Calculated properties

1. CdGa2S3Se (P1): SevenNet-l3i5 (machine-learned potential) lowest optical phonon frequency at Γ (imaginary shown as negative) 66.89 1/cm